Simulation summary

formula  system  method  remark  result
bare (110) face of molybdenum  MoCl5 adsorbed on a full inhibitor layer of imidazole (bound by imidazole → C3H3N2* + ½ H2; 5.9 per nm²), in-plane cell area 1.54 nm², pressure of the gas 10 Pa  transition-state theory on r²SCAN+rVV10  not checked against measurements; each molecule is taken to wait as the bound ion; the adsorbed precursor is ionized, so this holds only at about one per cell; with estimated vibrations  log10 of the equilibrium fractional coverage by the intact molecule, ignoring reactions (400 °C) 0.0
bare W(110)  tetrakis(tert-butoxo)hafnium adsorbed on a full inhibitor layer of (dimethylamino)trimethylsilane (bound by SiMe3(NMe2) → SiC5H14N* + ½ H2; 2.0 per nm²), less one molecule per cell,, 1.48 nm² cell, gas at 10 Pa  transition-state theory on rev-vdW-DF2//r²SCAN+rVV10  not checked against measurements; with estimated vibrations  log10 of the equilibrium fractional coverage by the intact molecule, ignoring reactions (250 °C) -6.9
bare a-Al2O3  HfCl4 adsorbed on a full inhibitor layer of (dimethylamino)trimethylsilane (bound by SiMe3(NMe2) → SiC4H12N* + CH3*; 0.9 per nm²), in-plane cell area 1.11 nm², pressure of the gas 10 Pa  transition-state theory on optB88-vdW//r²SCAN+rVV10  not checked against measurements; one patch of a glass that a learned potential made; with estimated vibrations  log10 of the equilibrium fractional coverage by the intact molecule, ignoring reactions (250 °C) 0.0
a-WO3 with 4.1 OH/nm² (W native oxide model)  acetic acid adsorbed, in-plane cell area 1.46 nm², pressure of the gas 10 Pa  transition-state theory on ωB97M-V//r²SCAN+rVV10  not checked against measurements; one patch of a glass that a learned potential made  log10 of the equilibrium fractional coverage by the intact molecule, ignoring reactions (250 °C) -3.7
bare (0001) face of ruthenium  bis(2,4-dimethylpentadienyl)ruthenium adsorbed on a full inhibitor layer of butanethiol (bound by BuSH → C4H9S* + ½ H2; 5.7 per nm²), in-plane cell area 1.57 nm², pressure of the gas 10 Pa  transition-state theory on rev-vdW-DF2//r²SCAN+rVV10  not checked against measurements; with estimated vibrations  log10 of the equilibrium fractional coverage by the intact molecule, ignoring reactions (250 °C) -11.2
bare (0001) face of cobalt  bis(ethylcyclopentadienyl)ruthenium adsorbed on a full inhibitor layer of butanethiol (bound by BuSH → C4H9S* + ½ H2; 6.1 per nm²), in-plane cell area 1.47 nm², pressure of the gas 10 Pa  transition-state theory on rev-vdW-DF2//r²SCAN+rVV10  not checked against measurements; with estimated vibrations  log10 of the equilibrium fractional coverage by the intact molecule, ignoring reactions (250 °C) -10.9
Cu2O(100) with a bridging OH density of 5.6 nm⁻², as a model of the native oxide on Cu  tricarbonyl(trimethylenemethane)ruthenium adsorbed on a full inhibitor layer of acetic acid (bound by AcOH + OH* → C2H3O2* + H2O; 5.6 per nm²), less one molecule per cell,, in-plane cell area 1.43 nm², pressure of the gas 10 Pa  transition-state theory on optB88-vdW//r²SCAN+rVV10  not checked against measurements; with estimated vibrations  log10 of the equilibrium fractional coverage by the intact molecule, ignoring reactions (250 °C) -6.2
methylated a-SiO2 (SiOCH model) with 2.8 Si-CH3 and 1.4 OH per nm²  pentakis(dimethylamido)tantalum adsorbed on a full inhibitor layer of (dimethylamino)trimethylsilane (bound by SiMe3(NMe2) + H* → SiC3H9* + C2H7N; 0.7 per nm²), in-plane cell area 1.45 nm², pressure of the gas 10 Pa  transition-state theory on ωB97M-V//r²SCAN+rVV10  not checked against measurements; one patch of a glass that a learned potential made; the slab may have a lower form; with estimated vibrations  log10 of the equilibrium fractional coverage by the intact molecule, ignoring reactions (250 °C) -7.7
bare TiN(100)  acetic acid adsorbed, 1.16 nm² cell, gas at 10 Pa  transition-state theory on rev-vdW-DF2//r²SCAN+rVV10  not checked against measurements; its electronic state is in doubt  log10 of the equilibrium fractional coverage by the intact molecule, ignoring reactions (250 °C) -3.1
amorphous Si3N4, surface groups: 4.3 NH2/nm² + 4.3 NH/nm²  HfCl4 adsorbed on a full inhibitor layer of acetylacetone (enol) (bound by Hacac + NH2* → C5H7O2* + NH3; 3.4 per nm²), less one molecule per cell,, in-plane cell area 1.16 nm², pressure of the gas 10 Pa  transition-state theory on rev-vdW-DF2//r²SCAN+rVV10  not checked against measurements; one patch of a glass that a learned potential made; the slab has a lower form; with estimated vibrations  log10 of the equilibrium fractional coverage by the intact molecule, ignoring reactions (250 °C) -1.7
hydroxylated monoclinic ZrO2 (-111) surface with a bridging OH density of 4.5 nm⁻²  bis(dimethylamino)dimethylsilane adsorbed, in-plane cell area 1.33 nm², pressure of the gas 10 Pa  transition-state theory on ωB97M-V//r²SCAN+rVV10  not checked against measurements; includes a rearrangement of the surface  log10 of the equilibrium fractional coverage by the intact molecule, ignoring reactions (250 °C) -1.4
Si(100) (2×1) reconstructed surface with every dimer atom capped by one H  MoCl5 adsorbed, in-plane cell area 1.18 nm², pressure of the gas 10 Pa  transition-state theory on HSE06-D3(BJ)//r²SCAN+rVV10  not checked against measurements  log10 of the equilibrium fractional coverage by the intact molecule, ignoring reactions (250 °C) -3.7
amorphous HfO2 with 6.7×10¹⁴ OH/cm²  (tert-butyl)phosphine adsorbed, in-plane cell area 1.19 nm², pressure of the gas 10 Pa  transition-state theory on ωB97M-V//r²SCAN+rVV10  not checked against measurements; one patch of a glass that a learned potential made  log10 of the equilibrium fractional coverage by the intact molecule, ignoring reactions (250 °C) -3.4
bare (111) face of copper  RuO4 adsorbed on a full inhibitor layer of hexafluoroacetylacetone (enol) (bound by Hhfac → C5HO2F6* + ½ H2; 2.7 per nm²), in-plane cell area 1.48 nm², pressure of the gas 10 Pa  transition-state theory on r²SCAN+rVV10  not checked against measurements; the inhibitors move aside, over an unknown barrier; with estimated vibrations  log10 of the equilibrium fractional coverage by the intact molecule, ignoring reactions (250 °C) 0.0
bare (111) face of platinum  tricarbonyl(trimethylenemethane)ruthenium adsorbed on a full inhibitor layer of acetylacetone (enol) (bound by Hacac → C5H7O2* + ½ H2; 2.4 per nm²), in-plane cell area 1.67 nm², pressure of the gas 10 Pa  transition-state theory on r²SCAN+rVV10  not checked against measurements; with estimated vibrations  log10 of the equilibrium fractional coverage by the intact molecule, ignoring reactions (250 °C) -7.9
AlN(0001) with θ(NH2) = 0.75 and θ(NH3) = 0.25 per top-layer Al atom  tetrakis(dimethylamido)hafnium adsorbed, in-plane cell area 1.00 nm², pressure of the gas 10 Pa  transition-state theory on r²SCAN+rVV10  not checked against measurements; the polar slab has an unscreened field  log10 of the equilibrium fractional coverage by the intact molecule, ignoring reactions (250 °C) -9.3